First-principles data

1. 4H-SiC in P63mc, S on C's site next to interstitial C, on the hexagonal site of C, net spin 1 μB at charge +1 and 0 μB at charge 0, in a metastable form at charge +1: HISS (remark: it has rearranged away from the named sites; such values missed their lab check) vertical emission energy for radiative capture of an electron by the defect in charge state +1 1.46 eV, vertical absorption energy for exciting an electron from the defect at charge 0 to the conduction band 3.27 eV, vertical emission energy for radiative hole capture at charge state 0 0.41 eV, vertical photoionisation energy for hole release from charge state +1 2.22 eV
2. monoclinic HfO2 in P21/c, Nb on Hf's site next to Si on Hf's site, net spin 1 μB at charge 0 and 2 μB at charge -1, in a metastable form at charge 0: HSE06 (remark: such energies were too low in their lab check) vertical emission energy for radiative capture of an electron by the defect in charge state 0 0.50 eV, vertical absorption energy for exciting an electron from the defect at charge -1 to the conduction band 2.27 eV